Computed values

- Mg<sub>2</sub>SnF<sub>6</sub> (P-62m, hexagonal), +0.5% axial strain in the [0001] direction: PET-OMat-S (machine-learned potential) strain-induced change in total energy 0.086 meV per atom, uniaxial tensile stress (negative in compression) 0.390 GPa